Calculated properties

## AlAs (F-43m), Zn on Al's site at the As core of the 30° Shockley partial, Burgers vector 1/6⟨112⟩, line along ⟨110⟩, glide plane (111), core structure: glide set, with its core atoms paired along the line, one defect per 16.1 Å of line
r²SCAN results
distance from Zn to its nearest atom (in the bulk, charge -1): 2.45 Å
Löwdin charge of Zn (in the bulk, charge -1): 1.26 e

## interstitial Zn in amorphous SiOCN containing 11% H, charge state 0, averaged over the lowest-energy site in each cell
r²SCAN results
remark: this method missed its lab check; the glass is a bond-switching model
distance from Zn to its nearest atom: 1.65 Å

## AlSb (F-43m), Zn interstitial at the Sb-core 30° Shockley partial dislocation, Burgers vector 1/6⟨112⟩, line along ⟨110⟩, glide plane (111), core structure: glide set, with its core atoms paired along the line, one defect per 17.5 Å of line
r²SCAN results
distance from Zn to its nearest atom (at the core, charge 0): 2.52 Å
Löwdin charge of Zn (at the core, charge 0): 1.08 e
distance of its best site from the core's centre (charge 0): 1.2 Å
excess Voronoi volume of its best site in the clean core (charge 0): 3.1 %

## GaAs (F-43m), interstitial Zn at the As-core 90° Lomer dislocation, Burgers vector 1/2⟨110⟩, line along ⟨110⟩, glide plane (001), core structure: 5/7 ring, one defect per 16.0 Å of line
r²SCAN results
remark: the crystal between the cell's cores is strongly sheared
distance from Zn to its nearest atom (at the core, charge 0): 2.40 Å
Löwdin charge of Zn (at the core, charge 0): 1.21 e
distance of its best site from the core's centre (charge 0): 3.6 Å
excess Voronoi volume of its best site in the clean core (charge 0): 11.6 %